DFT results

Task: estimate the r²SCAN result for MnNi (Pnma).
Answer: largest atom-resolved magnetic moment 3.58 μ_B, magnetisation μ0M 0.00 T, Fermi-level spin polarization magnitude 0.0 % and energy of the lowest non-ferromagnetic order relative to the ferromagnetic state -174 meV per magnetic atom

Q: What does r²SCAN+U give for KCdCl3 (C2/c, #15) (nonmagnetic calculation)?
A: The average volume per atom is 28.0 Å³ per atom.

Task: estimate the r²SCAN+U result for Li5Mn3O8 (F222).
Answer: average volume per atom 8.4 Å³ per atom

Q: What does r²SCAN+rVV10 give for Cs5SbBrCl (R3m, #160)?
A: The computed bandgap is 0.00 eV.

Task: estimate the r²SCAN result for Ca2EuCoO5 (P4mm, #99).
Answer: largest atom-resolved magnetic moment 6.16 μ_B, magnetisation μ0M 0.63 T, Fermi-level spin polarization magnitude 100 % and energy of the lowest non-ferromagnetic order relative to the ferromagnetic state 0.0 meV per magnetic atom

Q: What does r²SCAN give for V2ClF5 (Imm2)?
A: The spin polarisation of the current along its most favourable direction is 0.0 %, the maximal altermagnetic spin-splitting energy is 0.00 eV, the average altermagnetic spin splitting is 0.000 eV and the energy of the lowest non-altermagnetic order relative to the lowest altermagnetic order is -41.7 meV per magnetic atom.

Task: estimate the r²SCAN result for KPt2As2 (I4/mmm, #139) (nonmagnetic calculation).
Answer: average volume per atom 19.9 Å³ per atom

Task: estimate the r²SCAN+U+rVV10 result for RbFeI4 (P-1, #2).
Answer: average volume per atom 42.4 Å³ per atom

Task: estimate the r²SCAN result for ZrB6 (Pm-3m, #221).
Answer: bulk modulus B 172 GPa

Q: What does r²SCAN+U give for Sr3MnFeO7 (I4mm) (remark: the magnetic order is undecided)?
A: The magnetization M is 0.58 μB per atom.

Task: estimate the r²SCAN result for hexagonal HfRuP.
Answer: modulus of rigidity 100.1 GPa and Young's modulus (Y) 263 GPa

Task: estimate the r²SCAN result for NaHSO4·H2O (Cc).
Answer: enthalpy of formation -1.44 eV per atom
Experiment gives NaHSO4·H2O (Cc) a formation enthalpy of -1421.7 kJ/mol for NaHSO4(H2O) (298.15 K).

Q: What does the Bethe-Salpeter equation (on r²SCAN's bands) give for LiSiBO4 (I-4)?
A: The lowest singlet exciton binding energy from the Bethe–Salpeter equation is 1.273 eV, the energy separation from S1 to the first bright excitonic state is 0.000 meV, the total oscillator strength density of the lowest-lying bright exciton is 1.33 per nm³, the oscillator strength of the first bright exciton along its strongest polarization direction is 2.0 per nm³ and the E(S1) − E(T1) is 292.9 meV.

Q: What does GGA-PBE give for Na4SiSe3S (P21)?
A: The magnetization M is 0.00 μB per atom.

Q: What does r²SCAN give for FeNi2Zn (I4/mmm, #139)?
A: The density is 8.65 g/cm3, the formation energy ΔEcp relative to the most competing phases is 13 meV atom⁻¹, the crystal binding energy relative to isolated atoms is 4.03 eV per atom and the D(EF) is 0.29 per eV per atom.

Task: estimate the GGA-PBE result for Ca2Hf5O12 (P1).
Answer: enthalpy of formation -3.35 eV per atom